First-principles data

1. AlSCl, neutral Cl-on-S antisite in a sheet, 36-atom cell, from the pure elements: SevenNet-0 (machine-learned potential) defect formation energy 0.1 eV
2. Hf$_{4}$Se$_{5}$Te$_{3}$ (Pm, #6): rVV10 calculated band gap 0.0 eV